First-principles data

We ran r2SCAN+rVV10 on C14H32N2O8P2 in P-1 and found that its K/G is 1.99, its longitudinal sound velocity is 3.78 km/s, its transverse elastic wave velocity vt is 2.08 km/s, its average acoustic velocity is 2.32 km/s, its Debye temperature TD is 335 K and its κL,min is 1.0 W/(m K).
We ran DFT-r2SCAN on AsBa2GePt6 in R-3m and found that its Ge quadrupolar coupling magnitude is 46.6 MHz, its highest nuclear quadrupole resonance frequency of germanium is 7.76 MHz, its zz component of the As electric-field-gradient tensor in its principal axis system is -0.88 ×10²¹ V/m², its η of the EFG at As is 0.00, its As quadrupolar coupling magnitude is 6.64 MHz and its highest nuclear quadrupole resonance frequency of arsenic is 3.32 MHz.
When S4Ti3V in P2/m is calculated with DFT-r2SCAN, the Fermi-level density of states is 0.57 per eV per atom.
We ran DFT-r2SCAN on Dy3Ga9Pt2 in Immm and found that its mean atoms-in-molecules (AIM) basin volume for Dy is 16.9 Å3, its mean atoms-in-molecules (AIM) basin volume for Pt is 23.1 Å3 and its mean atoms-in-molecules (AIM) basin volume for Ga is 17.5 Å3.
We ran DFT-r2SCAN on GaLa2Pt in P21/m and found that its color coordinate L* is 77, its CIE a* is 1, its colour coordinate b* is 11 and its chroma in the CIE L*a*b* colour space is 11.
We ran DFT-r2SCAN on Sc4RhPd2Au in R-3m and found that its calculated energy band gap is 0.00 eV.
When Cl7Tl3U in P1 is calculated with r2SCAN+U, the average net Bader charge per Tl atom is 0.78 e, the average net Bader charge per U atom is 2.45 e and the average net Bader charge per Cl atom is -0.68 e.
When Ge3P3Rb2 in C2/m is calculated with r2SCAN+rVV10, the conduction-band effective mass is 0.91 m_0.
We ran DFT-r2SCAN on Fe6PtRh in P4/mmm and found that its unscreened Drude plasma energy is 5.58 eV, its smallest principal value of unscreened ħω_p is 5.50 eV, its plasmonic quality factor −ε1/ε2 at 633 nm is 0.21, its solar absorptance of an opaque sample is 36 %, its luminous transmittance of a 10 nm thick film is 23 % and its width of the hyperbolic frequency range is 0.00 eV.
When C20H12O5W in P-1 is calculated with r2SCAN+rVV10, the E_form is -0.12 eV atom⁻¹.
When Ba2Bi3Pt in Fmmm is calculated with r2SCAN+rVV10, the per-atom electron population of the occupied Ba(5p) states is 6.0, the centroid of the occupied Ba 5p PDOS (EF = 0) is -13.87 eV, the per-atom electron population of the occupied Pt(5d) states is 9.3, the centroid of the occupied Pt 5d PDOS (EF = 0) is -2.72 eV, the per-atom electron population of the occupied Bi(6s) states is 1.8 and the centroid of the occupied Bi 6s PDOS (EF = 0) is -10.82 eV.
We ran DFT-r2SCAN on Na2PbP2O7 in P-1 and found that its bulk modulus B is 43 GPa.
We ran DFT-r2SCAN on Sn-119 Moessbauer spectrometry of RuSc2Sn in P4/mmm and found that its tin isomer shift referenced to SnO2 or CaSnO3 is 2.04 mm/s, its quadrupole splitting ΔEQ of Sn is 1.07 mm/s, its zz component of the Sn electric-field-gradient tensor in its principal axis system is -13.0 ×10²¹ V/m² and its η of the EFG at Sn is 0.00.
When Bi2CsInK2 in Ibam is calculated with r2SCAN+rVV10, the per-atom electron population of the occupied Cs(5p) states is 6.0, the VBM-referenced center of mass of the occupied Cs 5p partial DOS is -9.94 eV, the per-atom electron population of the occupied K(3p) states is 6.0, the VBM-referenced center of mass of the occupied K 3p partial DOS is -14.89 eV, the per-atom electron population of the occupied In(5s) states is 1.2 and the VBM-referenced center of mass of the occupied In 5s partial DOS is -4.99 eV.
We ran DFT-r2SCAN on Cu2TiZn in F-43m and found that its bare plasma frequency ωpl is 3.79 eV, its rms band velocity at the Fermi level is 4.04 ×10⁵ m/s and its electrical resistivity times electron MFP is 14.7 ×10⁻¹⁶ Ω m².
When CoErGa in Pnma is calculated with DFT-r2SCAN, the unscreened Drude plasma energy is 2.46 eV, the smallest principal value of unscreened ħω_p is 1.90 eV, the lowest plasmon energy is 14.46 eV, the solar absorptance of an opaque sample is 45 %, the luminous transmittance of a 10 nm thick film is 26 % and the width of the hyperbolic frequency range is 0.00 eV.
When Ag2CeS6Sc2 in C2/m is calculated with DFT-r2SCAN, the E(VB) − E(VB−1) is 0.47 eV.
When CoZn in P4/mmm is calculated with DFT-r2SCAN, the spectral reflectance R(λ) at 450 nm is 50 %, the spectral reflectance R(λ) at 550 nm is 51 %, the spectral reflectance R(λ) at 633 nm is 57 % and the spectral reflectance R(λ) at 650 nm is 59 %.
When AsGe2V5 in I4/mcm is calculated with DFT-r2SCAN, the color coordinate L* is 78, the CIE a* is -1, the colour coordinate b* is 3 and the chroma in the CIE L*a*b* colour space is 3.
We ran r2SCAN+rVV10 on F8Hg2Rb in C2/m and found that its volume is 18.5 Å³/atom.
We ran DFT-r2SCAN on CoNiPt6 in P4/mmm and found that its per-atom electron population of the occupied Co(3d) states is 7.5, its centroid of the occupied Co 3d PDOS (EF = 0) is -2.75 eV, its per-atom electron population of the occupied Ni(3d) states is 8.7, its centroid of the occupied Ni 3d PDOS (EF = 0) is -1.83 eV, its per-atom electron population of the occupied Pt(5d) states is 8.9 and its centroid of the occupied Pt 5d PDOS (EF = 0) is -3.64 eV.
When ordered Hf0.5Ti1.5As in I4mm is calculated with DFT-r2SCAN, the elastic tensor component C11 is 212 GPa, the elastic tensor component C12 is 122 GPa, the elastic tensor component C13 is 95.7 GPa, the elastic tensor component C33 is 280 GPa, the elastic tensor component C44 is 60.6 GPa and the elastic tensor component C66 is 126 GPa.
We ran r2SCAN+rVV10 on Cs4La3S8Y in R-3m and found that its hull distance is 10 meV/atom, its cohesive energy Ec is 4.98 eV atom⁻¹ and its mass density is 4.28 g/cc.
We ran DFT-r2SCAN on Bi3Ni4Sb5Y4 in P-4m2 and found that its ρλ figure of merit along the worst transport axis is 43.5 ×10⁻¹⁶ Ω m².